Crystal & Symmetry & System & Functional & Volume per atom [Å^3/atom] \\
\hline
Mg2SnGeN4 & Pc & - & PBEsol & 12.8 \\
Ti$_{2}$NiSi$_{6}$ & Immm & - & MACE-MPA-0 (machine-learned potential) & 15.3 \\
PdNiGe2 & P21/m & +3% biaxial strain in the (010) plane & CHGNet 0.3.0 (machine-learned potential) & 15.4 \\
La3Co4Si4 & Immm & - & PBE & 18.2 \\